Calculated properties

RPBE on rescaled r2SCAN geometries run on Ru (P63/mmc), free-standing 0.41 nm thick (11-20) film, 3 atomic layers, 300 K, current along [1-100] (remark: not checked against measurements; functionals differ widely on its moments) finished: ballistic conductance per width (Fermi level shifted by -0.2 eV) = 3.22 G₀/nm, ballistic conductance per width (Fermi level shifted by -0.1 eV) = 4.25 G₀/nm, ballistic conductance per width (Fermi level shifted by +0.1 eV) = 6.82 G₀/nm, ballistic conductance per width (Fermi level shifted by +0.2 eV) = 7.47 G₀/nm
DFT-r2SCAN run on dimolybdenum nitride (I4_1/amd, #141), freestanding 0.64-nm-thick (100)-oriented thin film, 3 atomic layers, 300 K, current along [010] (remark: not checked against measurements) finished: ballistic conductance per width = 5.79 G₀/nm, ballistic conductance per cross-sectional area = 0.702 ×10¹⁵ S/m², ratio to the bulk's ballistic conductance per area = 0.762, ratio to the bulk's conductivity (at the same constant relaxation time) = 0.790
PBEsol on rescaled r2SCAN geometries run on rhodium (Fm-3m, #225), freestanding 0.76-nm-thick (100)-oriented thin film, 4 atomic layers, with 6.9 N atoms/nm² adsorbed in an ordered layer on the top face, 300 K, current along [001] (remark: not checked against measurements) finished: ballistic conductance per width (Fermi level shifted by -0.2 eV) = 14.2 G₀/nm, ballistic conductance per width (Fermi level shifted by -0.1 eV) = 15.8 G₀/nm, ballistic conductance per width (Fermi level shifted by +0.1 eV) = 12.8 G₀/nm, ballistic conductance per width (Fermi level shifted by +0.2 eV) = 14.0 G₀/nm
DFT-r2SCAN run on Cu (Fm-3m), free-standing 0.62 nm thick (111) film, 3 atomic layers, 300 K, current along [10-1] (remark: not checked against measurements) finished: ballistic conductance per width (Fermi level shifted by -0.2 eV) = 9.75 G₀/nm, ballistic conductance per width (Fermi level shifted by -0.1 eV) = 10.1 G₀/nm, ballistic conductance per width (Fermi level shifted by +0.1 eV) = 10.5 G₀/nm, ballistic conductance per width (Fermi level shifted by +0.2 eV) = 10.5 G₀/nm
RPBE on rescaled r2SCAN geometries run on MoP (P-6m2), free-standing 0.49 nm thick (11-20) film, 3 atomic layers, 300 K, current along [0001] (remark: not checked against measurements) finished: ballistic conductance per width = 1.81 G₀/nm, ballistic conductance per cross-sectional area = 0.288 ×10¹⁵ S/m², ratio to the bulk's ballistic conductance per area = 0.391, ratio to the bulk's conductivity (at the same constant relaxation time) = 0.271
PBEsol on rescaled r2SCAN geometries run on cobalt disilicide (Fm-3m, #225), freestanding 1.84-nm-thick (111)-oriented thin film, 18 atomic layers, both faces Si-terminated and cut 0.77 Å above the next Co layer, with 8.2 N atoms/nm² adsorbed in an ordered layer on the top face, 300 K, current along [1-21] (remark: not checked against measurements) finished: ballistic conductance per width = 15.5 G₀/nm, ballistic conductance per cross-sectional area = 0.652 ×10¹⁵ S/m², ratio to the bulk's ballistic conductance per area = 0.796, ratio to the bulk's conductivity (at the same constant relaxation time) = 0.616, ratio to the clean film's ballistic conductance (along the same crystal direction) = 0.803
PBEsol on rescaled r2SCAN geometries run on nickel monoaluminide (Pm-3m, #221), freestanding 0.72-nm-thick (100)-oriented thin film, 5 atomic layers, both faces Al-terminated, with 6.1 O atoms/nm² adsorbed in an ordered layer on the top face, 300 K, current along [010] (remark: not checked against measurements) finished: ballistic conductance per width = 7.97 G₀/nm, ballistic conductance per cross-sectional area = 0.862 ×10¹⁵ S/m², ratio to the bulk's ballistic conductance per area = 0.867, ratio to the bulk's conductivity (at the same constant relaxation time) = 0.601
RPBE on rescaled r2SCAN geometries run on titanium nitride (Fm-3m, #225), freestanding 0.64-nm-thick (100)-oriented thin film, 3 atomic layers, 300 K, current along [011] (remark: not checked against measurements) finished: ballistic conductance per width = 9.63 G₀/nm, ballistic conductance per cross-sectional area = 1.16 ×10¹⁵ S/m², ratio to the bulk's ballistic conductance per area = 0.946, ratio to the bulk's conductivity (at the same constant relaxation time) = 0.923